At the r2SCAN+rVV10//rev-vdW-DF2 level, the reaction CH3CH2OH* → CH2CH2OH* + H* on Mo(110) precovered with 1.7 PhEt per nm² (1.75 nm² cell, PhEt: ethylbenzene) (remark: the same calculation in rev-vdW-DF2 missed its lab check on clean surfaces' barriers; the search may have missed a lower arrangement of the layer; any barrier to entering the layer is left out) shows an apparent activation energy relative to the gas-phase reactant of -0.12 eV.

At the r2SCAN+rVV10//rev-vdW-DF2 level, the reaction Rh(EtCp)(cod)* → Rh(cyclo[CH2CH2CHCHCH2CHCHCH])(EtCp)* + H* on Rh(211) precovered with 11.2 H per nm² (1.78 nm² cell, cod: 1,5-cyclooctadiene) (remark: the same calculation in rev-vdW-DF2 missed its lab check on clean surfaces' barriers; the barrier may be too high, as the path starts above the reactants' lowest state; the slab's lower magnetic state isn't used) shows an apparent activation energy relative to the gas-phase reactant of -2.07 eV and a transition-state energy relative to that on the clean surface, both referenced to the gas phase of 1.30 eV.

At the rev-vdW-DF2 level, the reaction NH3* → NH2* + H* on Ir(211) precovered with 1.6 hfac per nm² (1.82 nm² cell, hfac: hexafluoroacetylacetonate) (remark: this method missed its lab check on clean surfaces' barriers; any barrier to entering the layer is left out) shows an apparent activation energy relative to the gas-phase reactant of -0.66 eV.

According to RPBE//rev-vdW-DF2, the reaction Ru(C2H5)Cp(CO)2* → RuCp(CO)2* + C2H5* on Ru(0001) precovered with 5.0 C2H5 per nm² (cell cross-section 1.59 nm^2) (remark: the layer rearranges into a higher form than its reference, and a lower one may exist; the search may have missed a lower arrangement of the layer; any barrier to entering the layer is left out) has an apparent activation energy relative to the gas-phase reactant of 3.28 eV.